DFT results

compound  system  method  remark  dopant solution energy per Al atom, referenced to α-Al2O3 and HF consumed and monoclinic ZrO2 and H2O released [eV per Al]  change in vacuum-level discontinuity on dopant incorporation (surface near the dopants minus remote surface) [eV]
slab model of the monoclinic ZrO2 (001) surface (P21/c, free-standing, 6 cation layers)  2×1 cell, bare, doped with 1 Al for Zr and 1 F for O per 54 Å² cell, dopants in the outermost cation layer  PBEsol on r2SCAN+rVV10 geometries  not checked against measurements  -1.209  0.33